formula; system; method; E_strain [meV atom⁻¹]; average in-plane normal stress (+ tensile, − compressive) [GPa]
fluorite-type cobalt disilicide; +2.4% biaxial strain in the (001) plane, other dimensions held; CHGNet 0.3.0 (machine-learned potential); 16.49; 7.915